DFT results

According to PBEsol, SiSn in P3m1, #156 (-2.25% biaxial strain parallel to (0001)) (remark: doubtful: the gap is so narrow that the bands may be inverted) has a hole effective mass (harmonic mean over directions) of 0.118 m0.